Simulation summary

When orthorhombic palladium disulfide is calculated with r²SCAN+rVV10, the average Pd vibrational frequency ωav is 151 cm⁻¹ and the average S vibrational frequency ωav is 292 cm⁻¹.
When L21 Rh2CuSn is calculated with r2SCAN, the maximum phonon frequency is 238 cm⁻¹, the phonon band center is 158 cm⁻¹, the TD derived from the average phonon frequency is 302 K, the largest phonon band gap is 0 cm⁻¹, the ZPVE is 29.3 meV per atom and the specific heat at constant volume at 298 K is 0.244 J g⁻¹ K⁻¹.
We ran r²SCAN+rVV10 on ThTe2I2 (space group C2/m, no. 12) and found that its 1D u_rms(Th) at 0 K is 0.034 Å, its 1D u_rms(Te) at 0 K is 0.046 Å and its 1D u_rms(I) at 0 K is 0.046 Å.
When arsenopyrite-type rhodium diantimonide (temperature: 300 K) is calculated with r2SCAN, the cubic force at classical thermal amplitudes (% of harmonic) is 15, the percentage contribution of four-phonon processes to the scattering of heat-carrying phonons is 5 and the coherence contribution to lattice thermal conductivity in percent is 1.
We ran HSE06 on Ba2TeF2 (space group I4/mmm) and found that its high-frequency relative permittivity is 4.08, its refraction index is 2.02, its linear birefringence is 0.204, its sub-bandgap reflectance is 0.114 and its electronic polarisability is 16.0 Å³ per formula unit.
When the XPS Ta 4f signal of B-tantalum pentoxide (reference: tantalum, in space group 229) is calculated with r2SCAN, the core-level binding energy referenced to the VBM is 23.54 eV, the chemical shift of the core level is 1.94 eV, the initial-state term of the binding energy shift ΔEB is 0.17 eV and the final-state contribution to the CLS is 1.77 eV.
When Rb2CuCr4O14·2H2O (space group P-1, no. 2) is calculated with r2SCAN, the vibrational free energy at 50 K is 107 meV per atom, the vibrational free energy at 100 K is 104 meV per atom, the vibrational free energy at 200 K is 91 meV per atom, the vibrational free energy at 298 K is 72 meV per atom, the vibrational free energy at 600 K is -19 meV per atom and the vibrational free energy at 1000 K is -190 meV per atom.
When hole transport in Mg2ZrO4 (space group C2/m, no. 12) is calculated with HSE06+SOC, the maximum PF/τ at room temperature with a Seebeck coefficient of at least 100 μV/K in magnitude is 10 ×10¹⁰ W/(m K² s).
When Ti6Ge5 (space group Ibam, no. 72) (temperature: 300 K) is calculated with r2SCAN, the phonon frequency below which 50% of the heat is carried for a grain size of 100 nm is 90 cm⁻¹ and the phonon frequency below which 90% of the heat is carried for a grain size of 100 nm is 209 cm⁻¹.
We ran HSE06+SOC on conduction-band electrons in YMgTl (space group P-62m, no. 189) and found that its thermoelectric power at 600 K and a carrier density of 1e+18 cm⁻³ is -35 μV K⁻¹, its thermoelectric power at 600 K and a carrier density of 1e+19 cm⁻³ is -36 μV K⁻¹, its thermoelectric power at 600 K and a carrier density of 1e+20 cm⁻³ is -42 μV K⁻¹ and its thermoelectric power at 600 K and a carrier density of 1e+21 cm⁻³ is -53 μV K⁻¹.
When SrVAsO6 (space group P-31c, no. 163) is calculated with HSE06, the high-frequency relative permittivity is 4.13, the refraction index is 2.03, the linear birefringence is 0.386, the sub-bandgap reflectance is 0.116 and the electronic polarisability is 13.9 Å³ per formula unit.
When MgCoGaO4 (space group P4122, no. 91) (temperature: 300 K) is calculated with r²SCAN+U, the cubic force at classical thermal amplitudes (% of harmonic) is 14, the percentage contribution of four-phonon processes to the scattering of heat-carrying phonons is 2 and the coherence contribution to lattice thermal conductivity in percent is 1.
When the XPS O 1s signal of beta-strontium orthosilicate (space group P21/c, no. 14) is calculated with HSE06, the core-level binding energy referenced to the VBM is 526.87 eV.
When orthorhombic barium metaplumbate is calculated with r²SCAN+SOC (remark: The undoped crystal's own electrons and holes change the coefficient by 10 μV/K or more up to 10¹⁸ per cm³ at 300 K, up to 10²⁰ at 600 K and up to 10²⁰ at 900 K, and the second set's often at heavier doping and lower temperature too. Those values, of which some even have their sign reversed, hang on the gap, and on giving electrons and holes the same relaxation time. r2SCAN usually makes a gap too narrow. HSE06 gives these bands a gap of 0.49 eV), the Seebeck coefficient at zero doping and T = 300 K is -44 μV K⁻¹, the Seebeck coefficient at zero doping and T = 600 K is -47 μV K⁻¹ and the Seebeck coefficient at zero doping and T = 900 K is -64 μV K⁻¹.
We ran r2SCAN on MgSi(BO3)2 (space group R-3, no. 148) (remark: without LO-TO splitting) and found that its highest Γ-point phonon frequency is 1266 cm⁻¹.
When Ni(SCN)2 (nickel thiocyanate) (space group C2/m, no. 12) is calculated with r²SCAN+rVV10 (remark: without LO-TO splitting), the highest Γ-point phonon frequency is 2189 cm⁻¹.
When Ru2B3 (space group P63/mmc, no. 194) is calculated with r2SCAN, the plasma frequency ωp is 4.9 eV, the root mean square electron velocity on the Fermi surface is 0.68 ×10⁶ m/s, the ħω_ln is 36 meV, the coupling-weighted RMS phonon energy is 48 meV, the λ⟨(ħω)²⟩ is 300 meV² and the phonon energy at which the cumulative electron-phonon coupling λ(ω) reaches half its total is 32 meV.
When LiGe2N3 (space group Cmc21, no. 36) is calculated with r2SCAN, the ΔEf is -0.45 eV/atom.
We ran PBEsol+SOC on LaPt2Zn2 (space group I4/mmm, no. 139) and found that its root mean square electron velocity on the Fermi surface is 0.62 ×10⁶ m/s, its ħω_ln is 6.3 meV, its coupling-weighted RMS phonon energy is 10 meV, its λ⟨(ħω)²⟩ is 50 meV², its phonon energy at which the cumulative electron-phonon coupling λ(ω) reaches half its total is 6.3 meV and its high-energy cut-off of the phonon spectrum is 25 meV.
When CuCoGaF6 (space group P-31c, no. 163) (temperature: 300 K) is calculated with r²SCAN+U, the phonon frequency below which 50% of the heat is carried for a grain size of 100 nm is 60 cm⁻¹ and the phonon frequency below which 90% of the heat is carried for a grain size of 100 nm is 259 cm⁻¹.
When ScVSbO6 (space group C2/c, no. 15) (temperature: 600 K) is calculated with r²SCAN+U, the median MFP of heat-carrying phonons is 17 nm, the median vg (heat carriers) is 3.6 km s⁻¹ and the thermal-conductivity-weighted median phonon lifetime is 3.3 ps.
We ran r²SCAN+SOC on Zr3TiS8 (space group R-3m) (remark: The undoped crystal's own electrons and holes change the coefficient by 10 μV/K or more up to 10¹⁸ per cm³ at 600 K and up to 10¹⁹ at 900 K, and the second set's often at heavier doping and lower temperature too. Those values hang on the gap, and on giving electrons and holes the same relaxation time. r2SCAN usually makes a gap too narrow. HSE06 gives these bands a gap of 1.28 eV) and found that its σaa/τ at zero doping and T = 600 K is 0.0055 ×10¹⁸ per Ω m s, its σaa/τ at zero doping and T = 900 K is 0.14 ×10¹⁸ per Ω m s, its intrinsic c-axis conductivity normalised by the relaxation time τ at 600 K is 0.0062 ×10¹⁸ per Ω m s and its intrinsic c-axis conductivity normalised by the relaxation time τ at 900 K is 0.13 ×10¹⁸ per Ω m s.
When CuAuSn (space group I4/mmm, no. 139) is calculated with r2SCAN, the EPC constant λ is 0.47, the relative contribution of the three lowest phonon branches to λ is 40 %, the superconducting transition temperature is 0.40 K, the anisotropic Tc is 0.47 K, the Tc (McMillan) is 0.47 K and the critical temperature Tc estimated with the Allen–Dynes equation is 0.48 K.
We ran HSE06+SOC on hole transport in ordered AlSb0.5P0.5 (space group P-4m2, no. 115) and found that its peak thermoelectric power factor per relaxation time at room temperature is 14 ×10¹⁰ W/(m K² s), its peak thermoelectric power factor per relaxation time at 600 K is 50 ×10¹⁰ W/(m K² s) and its peak thermoelectric power factor per relaxation time at 900 K is 90 ×10¹⁰ W/(m K² s).
When Ca4Ta2O9 (space group P21/c) is calculated with r2SCAN, the vibrational free energy at 50 K is 62 meV per atom, the vibrational free energy at 100 K is 61 meV per atom, the vibrational free energy at 200 K is 51 meV per atom, the vibrational free energy at 298 K is 34 meV per atom, the vibrational free energy at 600 K is -56 meV per atom and the vibrational free energy at 1000 K is -231 meV per atom.
We ran r²SCAN+rVV10 on AgRh2F12 (space group P-1) (remark: may be too low, without LO-TO splitting) and found that its maximum phonon frequency is 707 cm⁻¹.
We ran r²SCAN+rVV10 and r²SCAN on BaIn2Te4 (space group Cccm) and found that its wavenumber ν̃ of the most intense IR line is 143 cm⁻¹, its IR intensity of the most intense mode is 316 km/mol, its infrared intensity sum is 998 km/mol and its wavenumber of the highest-lying longitudinal polar phonon is 184 cm⁻¹.
We ran r²SCAN+rVV10 on Ba2GeS4 (space group Pnma) and found that its specific heat at constant volume at 298 K is 0.339 J g⁻¹ K⁻¹.
When Zn2GeSe4 (space group I-4) is calculated with r2SCAN, the highest linear electro-optical (Pockels) coefficient is 4.70 pm/V, the (n³r)_max is 90.2 pm/V and the largest n³r divided by the dielectric constant along the field is 8.85 pm/V.
When YAg2BiS4 (space group P2/m, no. 10) is calculated with r2SCAN (remark: has imaginary modes), the wavenumber of the most imaginary phonon mode is -19 cm⁻¹ and the maximum phonon frequency is 283 cm⁻¹.
When trigonal gadolinium trihydride is calculated with r2SCAN (remark: has imaginary modes; without LO-TO splitting), the highest Γ-point phonon frequency is 1341 cm⁻¹.
We ran HSE06+SOC on electrons in Ba3SiO (space group Imma) and found that its thermoelectric power at room temperature and a carrier density of 1e+18 cm⁻³ is -351 μV K⁻¹, its thermoelectric power at room temperature and a carrier density of 1e+19 cm⁻³ is -187 μV K⁻¹, its thermoelectric power at room temperature and a carrier density of 1e+20 cm⁻³ is -87 μV K⁻¹ and its thermoelectric power at room temperature and a carrier density of 1e+21 cm⁻³ is -29 μV K⁻¹.